tetragonal barium hafnium lead oxide (Ba$_3$HfPb$_2$O$_9$) in P4/mmm by MACE-MPA-0 (machine-learned potential) => volume 15.9 Å³/atom
monoclinic nickel rhenium sulfide (NiReS$_4$) in P2/m by PET-OMat-S (machine-learned potential) (remark: doubtful: it relaxed to a cell whose proportions differ from the given one's by over 8%) => bulk modulus 122 GPa
rhombohedral tantalum titanium vanadium carbide (Ta$_3$Ti$_2$V$_2$C$_7$) in R$\bar{3}$m, ε$_{biax}$ = +1.5% in the (11$\bar{2}$0) plane by PBEsol => volume 10.3 Å³/atom
trigonal gallium aluminum nitride (Ga$_5$AlN$_6$) in P3m1, ε$_{biax}$ = -2.4% in the (10$\bar{1}$0) plane by PBE => lattice constant c 15.26 Å, density 5.683 g/cm³, mean distance to the nearest neighbour 1.927 Å, shortest distance from N to its first shell of neighbours 1.879 Å, longest distance from N to its first shell of neighbours 1.952 Å, strain normal to the (10-10) plane 1.525 %
PtSSe in C2/m, +3% biaxial strain in the (010) plane by PBE+D3(BJ) => lattice constant a 11.88 Å, lattice constant b 3.616 Å, lattice constant c 6.535 Å, density 8.612 g/cm³, mean distance to the nearest neighbour 2.447 Å, shortest distance from S to its first shell of neighbours 2.409 Å
monoclinic RbH$_2$PO$_4$ in P2$_1$/m by PBE => density 2.680 g/cm³, mean distance to the nearest neighbour 1.464 Å, lattice constant a 4.936 Å, lattice constant b 6.255 Å, lattice constant c 7.619 Å, β of the conventional cell 106.0 °; vs experiment: RbH2PO4 (tetragonal, I-42d): density 2.8 g/cm³ (single crystal, 298 K)
indium gallium selenide (In$_5$GaSe$_6$), sheet by PBEsol => calculated smallest direct gap 1.757 eV
cubic tin sulfide (SnS) in Fm$\bar{3}$m, constrained to the GeS lattice by PBEsol => elastic constant C11 308.9 GPa, elastic constant C12 50.58 GPa, elastic constant C44 -32.72 GPa